Within DFT (r2SCAN), Rb2HgF6 in Fm-3m is found to have a density of states N(E) averaged over approximately EF ± 0.2 eV of 0.960 states/eV per atom.